When BaRh3Sn2 (space group P6/mmm) (-1% biaxial strain in the (11-20) plane) is calculated with SevenNet-0 (machine-learned potential), the energy relative to the unstrained structure is 2.136 meV/atom and the direction-averaged in-plane stress σip (positive for tension) is -1.591 GPa.